Simulation summary

- hexagonal Ti$_{2}$Cu$_{3}$Al in P6$_{3}$/mmc: r2SCAN Drude plasma frequency 4.04 eV, square root of the mean-square Fermi velocity 3.96 ×10⁵ m/s, product of resistivity and mean free path 12.8 ×10⁻¹⁶ Ω m², lowest plasma frequency ω$_{p}$ 3.80 eV, ω$_{p}$,max 4.48 eV, ρ × λ (best axis) 10.2 ×10⁻¹⁶ Ω m²
- orthorhombic AlCrO$_{4}$ in Cmmm: r2SCAN+U L* 49, redness (a*) 27, b* -4, CIE 1976 a,b chroma 27
- orthorhombic Hf$_{6}$VZn$_{5}$ in Cmmm: r2SCAN magnitude of the V spin magnetic moment with spin-orbit coupling 1.95 μ_B
- Ba2LaAg5O6 in C2/m: r2SCAN d$_{NN}$(Ag–O) 2.03 Å, d$_{NN}$(La–O) 2.41 Å, d$_{NN}$(Ba–O) 2.69 Å